With r2SCAN with HSE06 band edges, we obtain for a Li interstitial defect (Liᵢ) in α-magnesium nitride (optimal growth conditions for forming the defect) a formation energy ΔE_f with the Fermi level at the center of the bandgap of -0.45 eV. With HSE, we obtain for the (10-1) surface of double perovskite calcium magnesium tungstate (O termination above O, from the bulk band edges) an IP of 8.0 eV. Calculations on the (10-11) surface of Ba₅Sb₃ (No. 193) (a half-occupied layer of Ba termination above Sb, Ba, BaSb, Ba, Sb, 2 Ba and Sb, from the bulk band edges) with r2SCAN+rVV10 yield an IP of 2.9 eV. Calculations on interstitial Ga in ZnGa2S4 (P-42m) with r2SCAN with HSE06 band edges yield a (3+/+) charge transition level above the VBM of 1.97 eV, a (3+/+) charge transition level below the CBM of 1.20 eV, a (+/0) charge transition level above the VBM of 2.77 eV, a (+/0) charge transition level below the CBM of 0.40 eV, a (0/-) charge transition level above the VBM of 3.02 eV and a (0/-) charge transition level below the CBM of 0.15 eV.